When Cu$_{2}$Zr$_{2}$GeSiSb$_{2}$ [P-4m2, no. 115] (on the lattice of Zr2Cu2GeSiAs2) is calculated with MN12-SX, the mean density of states in a window of roughly ±0.2 eV centred on E$_{F}$ is 0.111 states/eV per atom.